First-principles data

Formula, Space group, System, Method, Remark, Result
wurtzite ZnO, -, "defect pair of S at the O position and the O vacancy (S_O–V_O), charge +2, atom: S with 4 Zn at 2.21 to 2.28 Å, part of the defect", PBEsol ΔSCF on r2SCAN geometries, "such values missed their lab check, which had only other elements", ΔEB(S 2p) relative to S_O (q = 0) 0.98 eV
gaseous Ru(CO)(N2)⁺, -, "quartet, cation of: carbonyl(dinitrogen)ruthenium", r2SCAN-D4//ωB97X-D3(BJ), -, E_elec(S = 1/2) − E_elec(S = 3/2) 0.13 eV
tetragonal Al-V compound Al3V, "I4/mmm, no. 139", "single Al self-diffusion hop by the vacancy mechanism, 2.65 Å hop from the Al 4d site to a symmetry-equivalent site, Δr = (-0.5, 0.5, 0) in fractional coordinates, D022 phase", RPBE, not checked against measurements, migration energy Em 0.43 eV
Si3H8(a) + Cl(a) → SiH3SiH2SiH2(a) + HCl(a) on tetragonal MoSi2(112) (Si-terminated), -, -, optB88-vdW//rev-vdW-DF2, not checked against measurements, reaction energy at infinite separation of the adsorbed species 0.65 eV